{"compound": "monoclinic ZrO2, space group P21/c, doped with lead (6.25% of cation sites) and containing 3.12% compensating oxygen vacancies", "system": "zero pressure, one Zr30Pb2O62 SQS", "method": "DFT-PBEsol", "remark": "not checked against measurements", "ΔE relative to the polar Pca2_1 phase [meV per formula unit]": -17.6}
{"compound": "amorphous In-Ga-Zn oxide (In:Ga:Zn = 2:1:1)", "system": "O atom (bonded to 3 In; 3.85 Å from the defect) at an O vacancy (charge 0; the missing O was bonded to 2 In and 1 Ga; nearest metals In at 1.6 Å, In at 1.8 Å, In at 2.7 Å, Ga at 2.8 Å and Ga at 3.4 Å)", "method": "LAK on r²SCAN geometries", "remark": "such values missed their lab check; a learned potential made the glass", "NQCC C_Q for ¹⁷O [MHz]": 3.26}
{"compound": "a free-standing (100) film of 6 cation layers cut from antipolar orthorhombic (Pbca) ZrO2", "system": "indexed on a 10.1 × 5.3 × 5.1 Å cell, with 2 H2O taken up on each face per 27 Å² cell", "method": "r²SCAN+rVV10", "remark": "not checked against measurements", "diagonal component of the surface stress tensor along the 5.08 Å cell edge (tension positive) [N/m]": -1.01, "surface stress component perpendicular to the 5.08 Å axis (positive in tension) [N/m]": -1.88, "absolute off-diagonal component of the surface stress tensor, with one axis along the 5.08 Å cell edge [N/m]": 0.00}
{"compound": "O vacancy near the interface of a SiO2 layer on top of Si3N4", "system": "d = 5.1 Å from interface 1 into a-SiO2, local coordination 2 × Si", "method": "DFT-HSE06", "remark": "one site in one model; includes a wider rearrangement of the stack; not converged with the cell's size; this method missed its lab check; includes rebonding", "1D configuration coordinate offset ΔQ, charge states +2/0 [amu^½ Å]": 19.8}
{"compound": "GaP", "space_group": "F-43m", "system": "titanium on a gallium site at a coherent twin boundary (CTB) on (111), twinned by rotation, not reflection, net charge +1", "method": "r²SCAN (VASP)", "Bader charge on Ti at the site closest to the fault plane [e]": 1.6, "d_min(Ti–P) at the site closest to the fault plane [Å]": 2.386, "off-site shift Δr(Ti) at the site closest to the fault [Å]": 0.01, "Q_Bader(Ti), far from the fault [e]": 1.6, "minimum Ti–P distance far from the fault plane [Å]": 2.393, "distance of the Ti atom from its ideal site in the bulk-like region far from the fault [Å]": 0.01}
{"compound": "V2B3", "space_group": "Cmcm", "system": "r2SCAN cell and atomic positions, with b > a > c", "method": "LAK", "G/A (ballistic) across (111) [×10¹⁵ S/m²]": 0.768}
{"compound": "bare silicon (001) surface with a 2×1 reconstruction", "system": "band of the umbrella of GeH3 bonded to Ge (one mode per cell) at the reacting site after the step GeH4(g) → GeH3* + H* (at neighbouring atoms of two dimers in one row (bare Si and bare Ge)), simulation cell of 2.4 nm²", "method": "DFT-PBEsol", "remark": "the product may have lower forms", "ω_harm [cm^-1]": 727}
{"compound": "YNiIn2", "space_group": "Cmcm", "system": "relaxed using the r2SCAN functional, a the shortest axis and b the longest", "method": "HSE06 + Boltzmann transport with a constant mean free path", "remark": "the same calculation in r2SCAN missed its lab check", "apparent carrier density 1/(e·abs(⟨R_H⟩)) at 295 K [×10²² cm⁻³]": 1.74, "Hall mobility per nm of mean free path at 295 K [cm²/Vs]": 1.89}
{"compound": "Ir(111), with a quarter layer of O in fcc hollows (2×2)", "system": "surface O atom (bonded to 3 Ir, and to Si of the adsorbate; 0.2 Å above the adsorbate-free surface's top heavy atom) beside reacted SiMe3Cl (split into C3H9Si (on O) and Cl (on Ir)), coverage 0.98 per nm²", "method": "r²SCAN+rVV10", "remark": "other products may be lower", "d_min(O–Ir) [Å]": 2.15, "maximum bond distance r_max(O–Ir) [Å]": 2.20, "surface–adsorbate O–Si bond length [Å]": 1.72}
{"compound": "layered hexagonal (held flat) GaN with Gd on 33.3% of the cation sites", "system": "stress-free, one quasi-random Ga32Gd16N48 cell", "method": "r²SCAN+rVV10", "unit-cell volume per cation site [Å3]": 26.77, "c-to-a ratio": 1.381}
{"compound": "gas-phase reaction SiF3N(CH3)2 → CH3NCH2 + SiHF3", "method": "r²SCAN-D4//PBE0-D3(BJ)", "remark": "the same calculation in ωB97M-V missed its lab check on main-group barriers", "enthalpy of activation at 298 K for a single step [kJ/mol]": 311.3}
{"compound": "Cl substituting for Al at the Σ7 (321)[-111] symmetric tilt grain boundary in CsCl-type NiAl", "system": "substituting for Al 1.9 Å from the boundary plane, one solute atom per 0.92 nm²", "method": "DFT-r2SCAN", "remark": "not checked against measurements; the solute relaxes over 1 Å off that site", "E_seg vs. substitutional solute in bulk NiAl (E_seg < 0: segregation favored) [eV]": -1.42}
{"compound": "AlCl3 on an otherwise clean Re(0001) surface", "system": "0.95 intact molecules per nm²", "method": "rev-vdW-DF2", "remark": "the same calculation in r2SCAN+rVV10 missed its lab check; counts from the monomer, though the vapour can be largely dimers", "E_ad (negative values indicate attraction to the surface) [eV]": -2.29}
{"compound": "a-In-Ga-O (cation ratio In:Ga = 1:1)", "system": "O atom (bonded to 2 In and 1 Ga; 2.71 Å from the defect) at interstitial H (charge +1; as a hydroxyl; nearest metals In at 2.6 Å, Ga at 2.8 Å, In at 2.8 Å, Ga at 3.0 Å and Ga at 3.0 Å)", "method": "DFT-r2SCAN", "remark": "not checked against measurements; a learned potential made the glass; without the cell's charged background, about 0.2 eV higher per unit of positive charge; with the core hole its sign may differ", "initial-state O 1s binding energy relative to the average for oxygen in the defect-free film [eV]": -0.16, "ΔE_B(O 1s, initial state) with respect to the same site in the defect-free cell [eV]": 0.21}
{"compound": "clean AlN(11-20)", "system": "reaction NH3(g) → NH2* + H* (dissociative adsorption; NH2 goes to the Al atom and H to the N atom) at two bonded surface atoms (bare Al and bare N), 1.07 nm² cell", "method": "transition-state theory on rev-vdW-DF2//r²SCAN+rVV10", "remark": "r2SCAN+rVV10 missed its lab check on barriers", "log10 of the reaction rate per free site in s⁻¹ from the gas at 1 Torr and 1100 °C": 4.7, "log10 of the reaction rate per free site in s⁻¹ from the gas at 1 Torr and 1350 °C": 4.5, "log10 of the reaction rate per free site in s⁻¹ from the gas at 1 Torr and 1600 °C": 4.4, "log10 of the surface reaction rate constant in s⁻¹, starting from the adsorbed state, at 1100 °C": 9.2, "log10 of the surface reaction rate constant in s⁻¹, starting from the adsorbed state, at 1350 °C": 9.9, "log10 of the surface reaction rate constant in s⁻¹, starting from the adsorbed state, at 1600 °C": 10.4}
{"compound": "bulk diffusion of As in fcc Cu", "method": "DFT-r2SCAN", "remark": "this method missed its lab check", "E_m of the substitutional As–Cu vacancy pair [eV]": 0.80}
{"compound": "a-InGaZnO4 at a low density of 5.24 g/cm³", "system": "O atom (neighbours Zn at 1.95 Å (which has 4 O), In at 2.05 Å (5 O), In at 2.07 Å (5 O)), quenched structure 1, no defects, broadening of 1 eV, energy axis shifted so the ZnO peak matches experiment", "method": "LAK with a full core hole on r²SCAN geometries", "remark": "not checked against measurements; a learned potential made the glass", "maximum cross-section σ_max of the 1st of 3 O K-edge absorption peaks [Mb]": 0.94, "O K-edge XAS intensity at the top of peak 2 of 3 (as a cross section) [Mb]": 0.73, "O K-edge absorption cross section at the 3rd of 3 peaks [Mb]": 0.69}
{"compound": "HgIn", "space_group": "R-3m", "system": "r2SCAN-relaxed structure", "method": "r²SCAN with spin–orbit coupling + Boltzmann transport with a constant mean free path", "remark": "the same calculation in r2SCAN missed its lab check", "apparent carrier density 1/(e·abs(⟨R_H⟩)) at 295 K [×10²² cm⁻³]": 16.7, "Hall mobility per nm of mean free path at 295 K [cm²/Vs]": 0.438}
{"compound": "one F atom replacing one Al atom 4.7 Å under the Al-terminated (001) face of theta-phase CuAl2", "system": "F shifts off the site during geometry optimization", "method": "r²SCAN+rVV10 on rescaled rev-vdW-DF2 geometries", "remark": "the same calculation in rev-vdW-DF2 missed its lab check on pure metals", "reaction energy for substituting F for Al, consuming HF(g) and yielding ½ H2(g) and Al(s) [eV]": 0.23}
{"compound": "surface-bound MoI2 on silicon-terminated tetragonal MoSi2(112)", "method": "rev-vdW-DF2", "closest Mo(ads)–Si(surf) contact [Å]": 2.48, "shortest bond from adsorbate Mo to surface Mo [Å]": 3.23, "closest I(ads)–Si(surf) contact [Å]": 2.67, "largest Mo-I bond length inside the adsorbate [Å]": 2.89}
{"compound": "clean GaAs(111)A-2×2", "system": "reaction CBr4(g) → CBr3* + Br* (dissociative adsorption; CBr3 goes to the As atom and Br to the Ga atom) at two bonded surface atoms (bare Ga and bare As), 1.66 nm² cell", "method": "rev-vdW-DF2//r²SCAN+rVV10", "remark": "r2SCAN+rVV10 missed its lab check on barriers", "energy barrier measured from the adsorbed state [eV]": 0.21, "E_TS relative to separated reactants [eV]": -0.32, "overall reaction barrier, maximum energy rise from any state to a subsequent state [eV]": 0.21}
{"compound": "the reaction SiH3Br* → SiH3* + Br* on W(110)", "method": "r²SCAN+rVV10//rev-vdW-DF2", "remark": "not checked against measurements", "ΔE of reaction with adsorbates at infinite separation [eV]": -1.10}
{"compound": "[Cd(C3H4N2)(OH)(H2O)4]⁺(aq)", "system": "octahedral, singlet, ligand bound by 1 ring N, protonated at ring N; ligand, in any protonation state: imidazole", "method": "ωB97M-V/SMD//B3LYP-D4 with no outer waters", "IAO net charge q(Cd) [e]": 1.54, "intrinsic atomic orbital charge on the imidazole ligand [e]": 0.13, "IAO charge on the hydroxide ligand [e]": -0.82, "average IAO charge per water ligand [e]": 0.04, "most positive H atomic charge (IAO) [e]": 0.425}
{"compound": "amorphous In-Ga-Zn oxide (In:Ga:Zn = 1:1:4)", "system": "O atom (bonded to 1 In and 3 Zn; 3.79 Å from the defect) at an O vacancy holding one H (charge -1; as H on metal; the missing O was bonded to 4 Zn; nearest metals Zn at 1.1 Å, Zn at 1.6 Å, Zn at 2.2 Å, Zn at 3.2 Å and Zn at 3.3 Å)", "method": "DFT-r2SCAN", "remark": "not checked against measurements; a learned potential made the glass; metals trap two of the electrons, and in HSE06 such forms are almost never as stable as charge +1; includes a lasting rearrangement of the glass; without the cell's charged background, about 0.2 eV higher per unit of positive charge; with the core hole its sign may differ", "initial-state O 1s binding energy relative to the average for oxygen in the defect-free film [eV]": 0.15, "ΔE_B(O 1s, initial state) with respect to the same site in the defect-free cell [eV]": -0.09}
{"compound": "amorphous multicomponent oxide with In, Ga and Zn cations in a mole ratio of 1:3:2", "system": "Ga atom (bonded to 4 O; 3.67 Å from the defect) at interstitial H (charge -1; as a hydroxyl; nearest metals Ga at 2.4 Å, Zn at 2.6 Å, In at 3.0 Å, Ga at 3.1 Å and Zn at 3.3 Å)", "method": "HSE06 on r²SCAN geometries", "remark": "such values missed their lab check; a learned potential made the glass; metals trap two of the electrons, and in HSE06 such forms are almost never as stable as charge +1; includes a lasting rearrangement of the glass", "⁷¹Ga C_Q [MHz]": -16.0}
{"compound": "Al", "space_group": "Fm-3m", "system": "substitutional Ti-P pair (both on Al sites), 108-site cell, d_pair = 2.57 Å, site-to-site distance 2.82 Å, 4 host neighbors in common", "method": "RPBE on rescaled r²SCAN geometries", "remark": "the same calculation in r2SCAN missed its lab check on indium's pairs in Cu and Ag; takes r2SCAN's k-mesh correction, which is too large for this functional", "binding energy E_b (positive values indicate an attractive interaction) [eV]": 0.152}
{"compound": "the gas-phase ion-pair formation e⁻ + MoCl4(NH2) → MoCl4⁻ + NH2⁺ + e⁻", "method": "PBE0-D3(BJ)//ωB97X-D3(BJ)", "remark": "not checked against measurements", "0 K thermochemical threshold energy [eV]": 10.51}
{"compound": "adsorbed COH on the Si-terminated (011) surface of MnP-type RhSi (axis convention b < a < c)", "method": "optB88-vdW//rev-vdW-DF2", "remark": "the same calculation in rev-vdW-DF2 missed its lab check", "formation energy E_f with respect to gaseous CH4, H2O and H2 [eV]": 2.55}
{"compound": "amorphous HfO2 with 6.7 OH per nm²", "system": "reaction [C6H6N]* + Ru(EtCp)2 → EtCp* + [C6H6N]Ru(EtCp) (Ru(EtCp)2 = bis(ethylcyclopentadienyl)ruthenium) at a full inhibitor layer of aniline (bound by aniline + OH* → C6H6N* + H2O; 4.2 per nm²), 1.19 nm² cell, gas at 10 Pa", "method": "transition-state theory on rev-vdW-DF2//r²SCAN+rVV10", "remark": "not checked against measurements; from a constrained structure, not a true saddle; one patch of a glass that a learned potential made; with estimated vibrations", "log10 k_fwd (k_fwd in s⁻¹, adsorbed reactant) at 250 °C": -42.9}
{"compound": "gaseous cyclo[CH(SiCl3)CHCHCHCH]", "method": "PBE0-D3(BJ)", "r_min(Si–Cl) [Å]": 2.030, "longest Si–Cl bond distance [Å]": 2.04, "d(Si-C) [Å]": 1.87, "r_min(C–H) [Å]": 1.080, "longest C–H bond distance [Å]": 1.09, "d_min(C-C) [Å]": 1.350}
{"compound": "Mg-doped polar orthorhombic ZrO2 (Pca2₁) with Mg on 6.25% of cation sites and charge-compensating vacancies on 3.12% of O sites", "system": "zero pressure, one Zr30Mg2O62 SQS", "method": "r²SCAN+rVV10", "remark": "not checked against measurements", "mean optical dielectric constant": 4.89}
{"compound": "amorphous SiN:H containing 20 at.% hydrogen (modeled as Si44N62H26)", "system": "reaction Si-N + HBr → Si-Br + H-N of one molecule with one Si-N bond, one site picked for a low TS, d(Si–N) = 1.74 Å, CN(attacked Si) = 4 N, CN(leaving N) = 1 H + 2 Si, angles to the bond at N = 115°, 124°", "method": "r²SCAN+rVV10", "remark": "the glass is a bond-switching model", "theoretical HOMO–LUMO gap at Γ of the initial molecule-free cell [eV]": 4.42}